DFT results

At the hybrid DFT (HSE06) level, CdAu2SnSe4 (C2/c, monoclinic) shows a computed E_g^dir of 0.55 eV.
At the PBEsol, with HSE06's band energies level, BaAg2O2 (I41/amd, tetragonal) (carriers: electrons) shows an electron mobility along the highest-mobility axis (full matrix elements) of 27 cm²/Vs, a μ_e ⊥ c (tetragonal, trigonal or hexagonal) of 8 cm²/Vs, an electron mobility along the c axis of 27 cm²/Vs, a weighted electron mobility μ(m*_DOS/m_e)^(3/2) of 21 cm²/Vs, an electron transport relaxation time τ_e of 7 fs and a thermopower magnitude at an electron density of 10¹⁸ cm⁻³ from the same model of 500 μV K⁻¹.